Computed values

mBEEF run on BiZnSbO in P4/nmm, #129, same cell size and shape as YZnSbO finished: average DOS within approximately ±0.2 eV of the Fermi level = 0.153 states/eV per atom